r2SCAN+rVV10 and r2SCAN run on ZnMgSe2 (Pmc2_1) finished: elastic constant C11 = 89.1 GPa, elastic constant C12 = 45.7 GPa, elastic constant C13 = 37.2 GPa, elastic constant C22 = 89.3 GPa, elastic constant C23 = 40.4 GPa, elastic constant C33 = 100 GPa
r2SCAN+rVV10 and r2SCAN run on gamma-In2Se3 finished: elastic constant C11 = 48.6 GPa, elastic constant C12 = 23.1 GPa, elastic constant C13 = 16.8 GPa, elastic constant C33 = 41.4 GPa, elastic constant C44 = 14.4 GPa
r2SCAN+rVV10 and r2SCAN run on BaPdTe (I41md) finished: elastic constant C11 = 93.5 GPa, elastic constant C12 = 33.3 GPa, elastic constant C13 = 43.4 GPa, elastic constant C33 = 113 GPa, elastic constant C44 = 21.7 GPa, elastic constant C66 = 25.2 GPa
r2SCAN run on AlAg2BO4 (I-4) finished: elastic constant C11 = 239 GPa, elastic constant C12 = 113 GPa, elastic constant C13 = 137 GPa, elastic constant C33 = 185 GPa, elastic constant C44 = 52.8 GPa, elastic constant C66 = 41.9 GPa
r2SCAN+rVV10 and PBEsol+U run on CuMnInTe3 (Cm) finished: elastic constant C44 = 21.3 GPa, elastic constant C55 = 18.5 GPa, elastic constant C66 = 12.5 GPa, elastic constant C15 = -1.8 GPa, elastic constant C25 = -5.0 GPa, elastic constant C35 = 7.4 GPa
r2SCAN+U and HSE06 run on Mn6O7F5 (Cm) finished: elastic constant C44 = 59.5 GPa, elastic constant C55 = 76.0 GPa, elastic constant C66 = 46.3 GPa, elastic constant C15 = 38.7 GPa, elastic constant C25 = 48.7 GPa, elastic constant C35 = 59.5 GPa
r2SCAN and HSE06 run on RuBaTeO6 (P312) finished: elastic constant C11 = 207 GPa, elastic constant C12 = 112 GPa, elastic constant C13 = 53.2 GPa, elastic constant C33 = 108 GPa, elastic constant C44 = 33.7 GPa, elastic constant C15 = -15.3 GPa
r2SCAN run on IrGaS (Pmn2_1) finished: elastic constant C44 = 119 GPa, elastic constant C55 = 59.8 GPa, elastic constant C66 = 95.8 GPa
r2SCAN+U and HSE06 run on NiMnV4O12 (C2) finished: elastic constant C44 = 26.7 GPa, elastic constant C55 = 32.8 GPa, elastic constant C66 = 45.2 GPa, elastic constant C15 = -0.8 GPa, elastic constant C25 = -6.2 GPa, elastic constant C35 = -0.7 GPa
r2SCAN+rVV10 and r2SCAN run on BaGe2As2 (P4_2mc) finished: elastic constant C11 = 107 GPa, elastic constant C12 = 18.7 GPa, elastic constant C13 = 31.1 GPa, elastic constant C33 = 91.6 GPa, elastic constant C44 = 33.9 GPa, elastic constant C66 = 24.1 GPa
r2SCAN run on LaYGa2O6 (Pmc21) finished: elastic constant C11 = 288 GPa, elastic constant C12 = 145 GPa, elastic constant C13 = 136 GPa, elastic constant C22 = 324 GPa, elastic constant C23 = 130 GPa, elastic constant C33 = 276 GPa
r2SCAN run on GeSi3 (P-4m2) finished: elastic constant C11 = 187 GPa, elastic constant C12 = 28.7 GPa, elastic constant C13 = 57.0 GPa, elastic constant C33 = 158 GPa, elastic constant C44 = 79.0 GPa, elastic constant C66 = 50.8 GPa
r2SCAN+rVV10 and r2SCAN run on In2Li2GeSe6 (Cc) finished: elastic constant C46 = -1.5 GPa
r2SCAN and HSE06 run on MoGd2O6 (I-42m) finished: elastic constant C11 = 158 GPa, elastic constant C12 = 107 GPa, elastic constant C13 = 104 GPa, elastic constant C33 = 208 GPa, elastic constant C44 = 12.3 GPa, elastic constant C66 = 74.7 GPa
r2SCAN run on Ga5CuS8 (C2) finished: elastic constant C44 = 43.6 GPa, elastic constant C55 = 19.4 GPa, elastic constant C66 = 43.9 GPa, elastic constant C15 = 0.4 GPa, elastic constant C25 = 0.0 GPa, elastic constant C35 = -0.3 GPa
r2SCAN run on V3LaO9 (C222_1) finished: elastic constant C44 = 8.1 GPa, elastic constant C55 = 13.0 GPa, elastic constant C66 = 23.1 GPa